Simulation summary

PBEsol predicts that InGa2Al3AsP5 (Cm, #8) has an electron effective mass of 0.22 m₀.
LDA gives α-germanium(II) selenide (Pnma, #62) (remark: doubtful: the gap is so narrow that the bands may be inverted) an electron effective mass of 0.19 m₀.
PBE gives CdZn4S4Se (R3m, #160) an electron effective mass of 0.13 m₀.
RPBE gives CdAgAsO4 (Cmcm, #63) (remark: doubtful: the gap is so narrow that the bands may be inverted) an electron effective mass of 0.26 m₀.